Computed values

Task: estimate the ωB97M-V/C-PCM//B3LYP-D4 result for the aqueous cleavage of the Si-Ge bond of Si(SiH3)2(OH)-GeH3 (a cluster model of SiGe) by HF (3 further explicit waters, etchant at 1 mol/L, associative path) (remark: this method missed its lab check; the change with temperature is unreliable; ωB97M-V's barriers for Ge and SiGe are far above those from measured etch rates).
Answer: base-10 logarithm of the per-bond Eyring rate in s⁻¹ at 80 °C and an etchant concentration of 1 mol L⁻¹ -1.1

Task: estimate the r2SCAN+rVV10 on rescaled rev-vdW-DF2 geometries result for inward diffusion of H at the Ru/Si-terminated CsCl-type RuSi(110) surface (H areal density 1.4 nm⁻², from the energetically preferred site in the top 2.15 Å to that 2.15–4.3 Å below the surface) (remark: not checked against measurements).
Answer: effective barrier for the overall process, ZPE not included 0.79 eV

Q: What does RPBE-D3//r2SCAN+rVV10 give for SiH$_4$ at the mono-Cl-terminated Ge(111) surface, one Cl per topmost Ge (molecular adsorption, coverage 0.80 nm⁻²) (remark: not checked against measurements)?
A: The electronic adsorption energy ΔE$_{ads}$, exothermic negative is -0.15 eV.

Task: estimate the RPBE ΔSCF on r2SCAN+rVV10 geometries result for a surface Co atom (bonded to 9 Co, and to C and Mo of the adsorbate; level with the adsorbate-free surface's top heavy atom) beside intact adsorbed Mo(CO)6 on adsorbate-free Co(0001) (surface concentration Γ = 1.19 nm⁻²) (remark: its lab check passed, but had no case like this; at best metastable, as a reacted form is lower; about the mean of a spin-split line).
Answer: ΔBE(Co 2p3/2) vs. the substrate peak 0.01 eV

Task: estimate the rev-vdW-DF2 with HSE06 band edges result for S$_\text{P}$ in zinc blende gallium(III) phosphide (Δμ$_i$ = 0 for all elements, relative to the elemental phases) (remark: not checked against measurements).
Answer: formation energy (E$_F$ = E$_g$/2) -0.02 eV and favored charge state for the Fermi level at the gap center 1 e

Task: estimate the r2SCAN+rVV10//rev-vdW-DF2 result for the reaction CH2CCCHCHC* → CHCCCHCHC* + H* on Ir(211) (remark: not checked against measurements).
Answer: reaction energy E$_{rxn}$, non-interacting separate adsorbates -0.42 eV

Task: estimate the B2GP-PLYP-D3(BJ)//ωB97X-D3(BJ) result for the gas-phase ion-pair formation e⁻ + MoFCl5 → MoCl5⁺ + F⁻ + e⁻ (remark: not checked against measurements).
Answer: thermodynamic threshold energy at 0 K 8.52 eV

Task: estimate the HSE06 on r2SCAN geometries result for an In atom (bonded to 5 O; to 6 O without the defect; 2.72 Å from the defect) at an O vacancy holding two H (charge +2; as one H on metal and a hydroxyl; the missing O was bonded to 3 In; nearest metals In at 1.8 Å, In at 2.5 Å, In at 2.7 Å, Zn at 3.3 Å and In at 3.5 Å) in a-In–Ga–Zn–O with cation ratio In:Ga:Zn = 3:1:1 (remark: such values missed their lab check, which had only other elements; a learned potential made the glass).
Answer: C_Q(¹¹⁵In) 378 MHz

Q: What does r2SCAN-D4//ωB97X-D3(BJ) give for gas-phase CO⁺ formation via e⁻ + Fe(CO)$_3$(N$_2$) → Fe(CO)$_2$(N$_2$) + CO⁺ + 2e⁻ (remark: not checked against measurements; the double hybrid and the other functionals disagree; a ground state's spin is unsure)?
A: The thermodynamic threshold energy at 0 K is 15.45 eV.

Q: What does r2SCAN+rVV10//rev-vdW-DF2 give for the reaction WCl5* + AlH3Cl* → WHCl5* + AlH2Cl* on W(110) (remark: this method puts whole depositions too far uphill; a pose with a barely broken bond is lower)?
A: The reaction energy E$_{rxn}$, non-interacting separate adsorbates is 0.97 eV.

Q: What does optB88-vdW//rev-vdW-DF2 give for CH$_2$CHCH* → CHCHCH* + H* on Cu(111) (remark: not checked against measurements)?
A: The reaction energy E$_{rxn}$, non-interacting separate adsorbates is 0.48 eV.

Q: What does PBEsol ΔSCF on r2SCAN+rVV10 geometries give for a C atom (in C2H6Al; bonded to 3 H and Al) of the adsorbed product of the step AlMe3 → AlMe2* + Me* on adsorbate-free Ru(0001) (surface concentration Γ = 0.99 nm⁻²) (remark: its lab check passed, but had no case like this; the product may have lower forms)?
A: The BE(C 1s) relative to the Fermi edge with single-line experimental calibration is 283.47 eV.

Q: What does DFT-r2SCAN give for an added N atom (bonded to 2 Al at 2.00 Å, 3 Ti at 2.14 to 2.27 Å and 1 Hf at 2.75 Å; 0.4 Å outside the electrode's outer plane) at interstitial N (0.4 Å outside the electrode's outer plane) in a stack of monoclinic HfO2(001) between Ti3AlC(001) electrodes (remark: one small model of the interface; the stack's own moments are left out)?
A: The ground-state Bader charge of N is -2.20 e.

Task: estimate the DFT-r2SCAN result for a Zn atom (bonded to 4 O and 1 H; to 4 O without the defect; 1.82 Å from the defect) at interstitial H (charge -1; as H on metal; nearest metals Ga at 1.7 Å, Zn at 1.8 Å, Zn at 2.6 Å, In at 3.0 Å and Ga at 3.1 Å) in amorphous InGaZnO4 (cooled at 270 K/ps) (remark: such values missed their lab check; a learned potential made the glass; usually not the lowest form at this charge).
Answer: zinc-67 quadrupolar coupling C_Q 20.2 MHz and quadrupolar asymmetry 0.15

Q: What does harmonic transition-state theory on RPBE//rev-vdW-DF2 give for the formation of Ti* and Cl* from TiCl* on a γ-TiAl(110) slab terminated by its Al layer (remark: may include the slab's own magnetism)?
A: The log10 of the forward rate coefficient in s⁻¹ at 200 °C is 1.4, the log10 of the forward rate coefficient in s⁻¹ at 300 °C is 3.3, the log10 of the forward rate coefficient in s⁻¹ at 400 °C is 4.6 and the log₁₀(k_−1/s⁻¹), reverse step, per site with θ = 1 for each reacting adsorbate, T = 300 °C is 12.4.

Q: What does HSE06-D3(BJ)//r2SCAN+rVV10 give for the reaction O-Sn(NMe2)3* + H → O-Sn(NMe2)2(NMeCH2)* + H2 (hydrogen abstraction by a radical; following O-H* + Sn(NMe2)4 → O-Sn(NMe2)3* + HNMe2; the grafted Sn is bonded to one O of the surface) on hydroxylated α-cristobalite SiO$_2$(101) with 4.9 single silanols per nm² (1.63 nm² simulation cell) (remark: not checked against measurements; no saddle was found)?
A: The max(E$_j$ − E$_i$) over all states i and later states j of the reaction path, including the desorbed state is 0.05 eV.

Q: What does transition-state theory on ωB97M(2)//PBE0-D3(BJ) give for the gas-phase reaction P(NHtBu)3 → P(NH2)(NHtBu)2 + Me2C=CH2 (remark: not checked against measurements)?
A: The lg(k∞/s⁻¹) at T = 200 °C is -18.2, the lg(k∞/s⁻¹) at T = 300 °C is -12.7 and the lg(k∞/s⁻¹) at T = 400 °C is -8.7.

Q: What does r2SCAN with semicore states give for an O atom (bonded to 2 In and 1 Ga at 1.82 to 2.29 Å) in a-In–Ga–Zn–O with cation ratio In:Ga:Zn = 2:1:3 (pristine structure from quench run 2) (remark: such values missed their lab check; a learned potential made the glass)?
A: The electric quadrupole coupling constant C_Q of the O-17 nucleus is 5.01 MHz.

Q: What does rev-vdW-DF2 give for hydrogen loss from adsorbed NH$_2$ (NH$_2$* → NH* + H*) on the Si/Ti-terminated C54-TiSi$_2$(131) slab with bulk axes a < b < c?
A: The N-H separation at the saddle point for the dissociating bond is 1.41 Å, the magnitude of the TS imaginary frequency with the slab atoms held fixed is 1310 cm⁻¹, the net atomic Bader charges summed over the adsorbate in the transition state is -1.12 e and the E$_{ZPE}$(TS) − E$_{ZPE}$(IS) is -0.18 eV.

Task: estimate the DD-PBE0 on HSE06 geometries result for Al$_\text{Hf}$ in polar orthorhombic hafnium dioxide (Pca2$_1$, No. 29) (charge 0, spin 1/2, about C1 symmetry, nucleus: O with 1 Al at 1.98 Å and 2 Hf at 2.04 to 2.15 Å, 2.45 Å from the atom with the most spin) (remark: a lower, rearranged state exists; the electron may be partly the host's own).
Answer: ¹⁷O Fermi contact term -19.2 MHz, oxygen-17 anisotropic hyperfine constant b, defined by A∥ = a + 2b -19.4 MHz, electric quadrupole interaction constant eQV_zz/h of O-17 -1.47 MHz and Voronoi atomic spin population ρ 0.114 electrons

Q: What does RPBE//rev-vdW-DF2 give for the surface reaction CH$_3$CH(a) → CH$_3$C(a) + H(a) on the N termination of ε-TaN(10$\bar{1}$1)?
A: The intrinsic activation energy of the surface step, from the adsorbed reactant is 0.41 eV.

Q: What does HSE06 (relaxed in HSE06) give for an interstitial N2 molecule in amorphous In2O3 (at a site beside a void where it rests at charge 0 as an N2 molecule, with N bonded to In at 2.60 Å, and N bonded to no metal, Fermi level at the conduction band minimum, against N2 gas) (remark: a learned potential made the glass; not checked against measurements; without dispersion; one site in one model)?
A: The formation energy at charge 0 is 1.78 eV.

Task: estimate the a collision-limit estimate on ωB97M(2)//PBE0-D3(BJ) result for the gas-phase reaction PdCl2(tmeda) → PdCl(tmeda) + Cl (tmeda: tetramethylethylenediamine) (remark: not checked against measurements).
Answer: log10 of the upper-bound first-order rate constant (s⁻¹) in the high-pressure limit at 200 °C -19.1, log10 of the upper-bound first-order rate constant (s⁻¹) in the high-pressure limit at 300 °C -12.6 and log10 of the upper-bound first-order rate constant (s⁻¹) in the high-pressure limit at 400 °C -8.1

Task: estimate the DFT-PBEsol result for a single Co adatom on Os(0001) (remark: the same calculation in r2SCAN+rVV10 missed its lab check on barriers).
Answer: lowest-barrier direction's hop activation energy 0.392 eV

Task: estimate the PBEsol on r2SCAN+rVV10 geometries result for anatase TiO$_2$ co-doped with 1 N substituting for O and 1 interstitial H per 16 formula units (lowest-energy configuration found, zero stress, space group Pm, axes of the ideal anatase cell with a ≤ b) (remark: this method missed its lab check).
Answer: optical dielectric constant along the a axis 6.91, high-frequency dielectric constant along b 7.00 and cc component of the high-frequency dielectric tensor ε$_∞$ 6.31

Q: What does r2SCAN on r2SCAN+rVV10 geometries give for an S atom (bonded to 3 O and C) of intact adsorbed MeSO3H on Mo(110), with half a layer of O in threefold hollows (2×1) (coverage 0.89 per nm²) (remark: at best metastable, as a reacted form is lower)?
A: The ground-state Bader charge of S is 3.17 e, the Bader atomic charge q(S) in the core-hole final state, hole charge counted is 2.27 e and the core-hole-induced increase in the adsorbate's Bader electron count (overestimates CT) is 0.38.

Task: estimate the LAK with a full core hole on r2SCAN geometries result for an O atom (neighbours Ga at 1.86 Å (which has 4 O), Ga at 1.91 Å (4 O), In at 2.14 Å (5 O)) in amorphous In-Ga-Zn oxide (In:Ga:Zn = 1:2:1) (defect-free, quenched sample 4, 1 eV broadening, energy scale calibrated to ZnO's measured peak) (remark: not checked against measurements; a learned potential made the glass).
Answer: absolute height of the 1st of 4 peaks in the oxygen K-edge absorption spectrum 1.10 Mb, O K-edge absorption cross section at the 2nd of 4 peaks 0.90 Mb, O K-edge absorption cross section at the 3rd of 4 peaks 0.80 Mb and absolute height of the 4th of 4 oxygen K-edge XAS peaks 0.41 Mb

Q: What does HISS give for an O vacancy near the interface of amorphous ZrO2 on amorphous Al2O3 (0.1 Å into the amorphous Al2O3 from interface 1, at a site bonded to 1 Al + 2 Zr) (remark: one site in one model; one charge is only metastable; the glass itself may hold the carrier; the defect moves or rebonds away from this site; a nearby site is lower; a lower state of another sort isn't counted; the same calculation in HSE06 missed its lab check)?
A: The (+1/0) charge transition level above the VBM of amorphous ZrO$_2$ is 6.20 eV.

Task: estimate the B2GP-PLYP-D3(BJ)//ωB97X-D3(BJ) result for the gas-phase dissociative electron attachment e⁻ + TeO2Br → TeO2 + Br⁻ (remark: not checked against measurements).
Answer: thermodynamic threshold energy at 0 K -2.72 eV

Task: estimate the ωB97M-V//ωB97X-D3(BJ) result for the gas-phase dissociative ionization e⁻ + ReO2(OMe) → ReO2 + OCH3⁺ (rearranged) + 2 e⁻ (remark: not checked against measurements).
Answer: thermodynamic threshold energy at 0 K 11.99 eV

Q: What does r2SCAN-D4//ωB97X-D3(BJ) give for gaseous SnMe3F (name: fluorotrimethyltin) (remark: not checked against measurements)?
A: The vertical ionization potential is 9.72 eV and the AIE is 8.94 eV.

Q: What does HISS give for an O vacancy near the a-HfO$_2$/monolayer-WSe$_2$ interface (interface 2, 4.2 Å into a-HfO$_2$, site CN = 3 (Hf), ε$_F$ at VBM of ML-WSe$_2$, μ set by the O$_2$ molecule) (remark: one site in one model; not checked against measurements)?
A: The formation energy of the defect with charge q = +1 is 5.12 eV.